formula & symmetry & system & method & remark & result \\
\hline
NaGe₂VO₆ & C2/c & at 600 K & r2SCAN+U & - & cubic forces at classical thermal displacements percent of harmonic 23; four phonon percent of heat carrying phonons scattering 14; tunnelling percent of conductivity 28 \\
AgCuCdSiTe₄ & I4̄ & - & r2SCAN and r2SCAN+rVV10 & - & static permittivity 12.4 \\
CdGa4Sb4Se & R3m & electrons & r2SCAN with spin–orbit coupling & The undoped crystal's own electrons and holes change the coefficient by 10 μV/K or more up to 10¹⁸ per cm³ at 600 K and up to 10¹⁸ at 900 K, and the second set's often at heavier doping and lower temperature too. Those values hang on the gap, and on giving electrons and holes the same relaxation time. r2SCAN usually makes a gap too narrow. HSE06 gives these bands a gap of 0.60 eV & Seebeck coefficient at 300 K (doping 1e+18 per cm³) -109 μV/K; Seebeck coefficient at 300 K (doping 1e+19 per cm³) -76 μV/K; Seebeck coefficient at 300 K (doping 1e+20 per cm³) -68 μV/K \\
Cs2PdCl4 & P4/mmm & - & r2SCAN and r2SCAN+rVV10 & - & highest polar longitudinal frequency 326 cm-1 \\
Sr₂O(CN₂) & R3̄m & - & r²SCAN & - & mean phonon frequency (Sr) 135 cm-1; mean phonon frequency (C) 852 cm-1; mean phonon frequency (O) 274 cm-1; mean phonon frequency (N) 559 cm-1 \\
CaAs₂O₆ & P3̄1m & hole carriers & r2SCAN with spin–orbit coupling & The holes are so heavy that they may hop rather than move in bands, which the calculation assumes & highest power factor over relaxation time (300 K) 23 ×10¹⁰ W/(m K² s); highest power factor over relaxation time (600 K) 29 ×10¹⁰ W/(m K² s); highest power factor over relaxation time (900 K) 29 ×10¹⁰ W/(m K² s) \\
CuPdO₂ & Pmna & at 600 K & r²SCAN & - & lattice thermal conductivity within one 100 nm grain (a) 14 W/(m K); lattice thermal conductivity within one 100 nm grain (b) 14 W/(m K); lattice thermal conductivity within one 100 nm grain (c) 16 W/(m K) \\
Mo₃Te₄Se₂ & P3m1 & - & r2SCAN and r2SCAN+rVV10 & - & electronic permittivity 14.2; ionic permittivity 0.85; refractive index 3.77; birefringence 1.602; reflectance below the gap 0.337; electronic polarisability 43.1 Å³ per formula unit \\